DFT results

Sc4MgZnGa2 (space group P4/mmm) | PET-OMat-S (machine-learned potential) | mixing energy relative to Sc2ZnGa and Sc2MgGa in the Fm-3m structure -1.039 meV per atom